DFT results

| Formula | Space group | System | Functional | Remark | Result |
|---|---|---|---|---|---|
| SrAu2SnS4 | I222, no. 23 | - | DFT-r2SCAN | - | hole eff. mass (directional harmonic avg.) 0.674 m_0; G_VRH 6.42 GPa; Young's modulus (Voigt–Reuss–Hill average) 17.88 GPa; isotropic Poisson ratio (VRH) 0.391; longitudinal acoustic velocity (polycrystalline average) 2.480 km s⁻¹; transverse acoustic velocity v_T in polycrystalline form 1.048 km s⁻¹ |
| Hf2S3Se | Pm | sheet, 2 layers | r²SCAN+D3(BJ) | doubtful: two programs disagree under rVV10 | hole eff. mass (directional harmonic avg.) 0.242 m_0 |